First-principles data

| Compound | Space group | System | Theory | Remark | Ballistic conductance per width [G₀/nm] | Ballistic conductance per cross-sectional area [×10¹⁵ S/m²] | Ratio to the bulk's ballistic conductance per area | Ratio to the bulk's conductivity (at the same constant relaxation time) |
|---|---|---|---|---|---|---|---|---|
| hexagonal tantalum disilicide | P6₂22 | unsupported (0001) film with a thickness of 2.4 nm, made, conduction along [11-20] at 300 K, 11 atomic planes thick | PBEsol on rescaled r2SCAN geometries | not checked against measurements | 12.9 | 0.418 | 1.12 | 0.824 |